Y2AlSi in P2_1/m, No. 11 / r²SCAN / formation energy per atom -0.7 eV atom⁻¹